DFT results

| Formula | Symmetry | System | Functional | Result |
|---|---|---|---|---|
| InHf4N3 | P6_3/mmc | - | r²SCAN | net spin moment 0.00 μB per atom |
| Ba2CrO4 | P2_1/c | - | r²SCAN+U | rigidity modulus 29 GPa; Young modulus 77 GPa |
| ScNi4P3 | Pnma | wavelength: 633, thickness: 10 | r²SCAN | lowest principal plasma energy 1.79 eV; E_p,mid/E_p,max of the three principal plasma energies 0.67; reflectance R at λ = 633 nm 52 %; plasmonic figure of merit −ε′/ε″ at 633 nm 0.03; lightness L* 76; CIELAB a* 0.00 |
| MgHgTe2 | I-42d | temperature: 600, bands: hse06, carriers: holes, doping: 19 | AMSET without the carriers' screening of phonons (r²SCAN's bands fitted to HSE06's, with spin-orbit coupling) | S (AMSET, p = 10¹⁹ cm⁻³, T = 600 K) 398 μV/K; AMSET power factor S²σ at optimal hole doping at 600 K 8.5 μW/(cm K²); peak thermoelectric power factor (PF) for holes along the most favorable axis calculated with AMSET at 600 K 9.2 μW/(cm K²); AMSET p-type PF_best/PF_worst at 600 K and the optimal doping for the best axis 1.1; maximum p-type thermoelectric figure of merit at 600 K (assumed κ_L) 0.38 |
| In5Bi3 | I4/mcm | (100) facet | LDA | work function Φ 4.28 eV |
| K2Cr3Te6 | C2/m | (10-1) surface | r²SCAN+rVV10 | specific surface energy 0.44 J/m^2 |
| AsHS2 | Pna2_1 | (110) facet | GGA-PBEsol | specific surface energy 0.09 J/m^2 |
| Hf3Al3N | Fd-3m | (211) facet | r²SCAN | specific surface energy 1.89 J/m^2 |